formula & case & functional & remark & minimum energy thermochemically required for the reaction at 0 K [eV] \\
\hline
gas-phase dissociative electron attachment e⁻ + ZrF4(PMe3) → ZrF3(PMe3)⁻ + F & - & r2SCAN-D4//ωB97X-D3(BJ) & not checked against measurements; a ground state's spin is unsure & 6.46 \\
gas-phase dissociative electron attachment e⁻ + WEtF5 → WEtF4⁻ + F & - & r2SCAN-D4//ωB97X-D3(BJ) & not checked against measurements & 2.99 \\
gas-phase dissociative electron attachment e⁻ + GeEt2 → GeEt + C2H5⁻ & - & ωB97M-V//ωB97X-D3(BJ) & not checked against measurements & 2.78 \\
electron ionization of gaseous SnH$_{3}$(NH$_{2}$) with neutral loss of SnH$_{3}$ to leave NH$_{2}$⁺ and 2 free electrons & - & ωB97M-V//ωB97X-D3(BJ) & not checked against measurements & 14.23 \\
gas-phase dissociative electron attachment e⁻ + ZrCp2Cl2 → ZrCp2Cl + Cl⁻ & - & r2SCAN-D4//ωB97X-D3(BJ) & not checked against measurements & 0.80 \\
the gas-phase dissociative electron attachment e⁻ + TeBr(NH2) → Te(NH2)⁻ + Br & - & PBE0-D3(BJ)//ωB97X-D3(BJ) & not checked against measurements & 0.83 \\
the gas-phase dissociative electron attachment e⁻ + Hdmamp → CH3C(CH2)(CH3)OH + NMe2⁻ & parent molecule: 1-dimethylamino-2-methyl-2-propanol & PBE0-D3(BJ)//ωB97X-D3(BJ) & not checked against measurements & 2.80 \\
gas-phase dissociative ionization e⁻ + Pt(MeCp)Me3 → Pt(MeCp)Me2 + CH3⁺ + 2 e⁻ & - & ωB97M-V//ωB97X-D3(BJ) & not checked against measurements & 11.95 \\
the gas-phase dissociative electron attachment e⁻ + CH3CO → CH2=C=O⁻ + H & parent molecule: acetyl radical & r2SCAN-D4//ωB97X-D3(BJ) & not checked against measurements & 1.97 \\
the gas-phase ion-pair formation e⁻ + C2H3Cl → CHClCH⁺ (rearranged) + H⁻ + e⁻ & parent molecule: chloroethylene & ωB97M-V//ωB97X-D3(BJ) & not checked against measurements & 11.88 \\
the gas-phase ion-pair formation e⁻ + ZnCl2(NHMe2) → ZnCl(NHMe2)⁺ + Cl⁻ + e⁻ & - & B2GP-PLYP-D3(BJ)//ωB97X-D3(BJ) & not checked against measurements & 6.91 \\
gas-phase dissociative electron attachment e⁻ + Al(iBu)3 → Al(iBu)2⁻ + iBu & - & B2GP-PLYP-D3(BJ)//ωB97X-D3(BJ) & not checked against measurements & 2.35 \\